Formula; Case; Method; Defect formation enthalpy ΔH_f [eV]
w-BAs; point defect H_i^{0}, 36-atom host supercell, As-rich regime; GGA-PBE; 2.2